PW91 predicts that ordered Li2Se0.5S0.5 in P4/mmm (remark: doubtful: it includes the strain energy of another functional's geometry) has an energy of mixing ΔE_mix (reference states: Li2Se and Li2S, both in space group Fm-3m) of 6.655 meV/atom.